{"formula": "Cl2 H2 Mg1 Mn1 O2", "sg": "P3m1", "xc": "r2SCAN+U+rVV10 shifted to the HSE06 gap", "refractive index perpendicular to the c axis at 589 nm": 1.77, "RI at 589 nm (along c)": 1.78}